DFT results

Formula, Case, Method, Remark, ¹¹⁵In quadrupolar coupling constant C_Q [MHz], Asymmetry parameter η of the electric field gradient tensor
low-density amorphous structure of InGaZnO4 at 5.53 grams per cubic centimetre, "In atom (bonded to 6 O; to 5 O without the defect; 3.78 Å from the defect) at interstitial H (charge -1; as H on metal; nearest metals Ga at 1.7 Å, Zn at 1.8 Å, Zn at 2.1 Å, Zn at 3.3 Å and Ga at 3.7 Å)", r2SCAN meta-GGA, "such values missed their lab check, which had only other elements; a learned potential made the glass; usually not the lowest form at this charge; includes a lasting rearrangement of the glass", 338, 0.66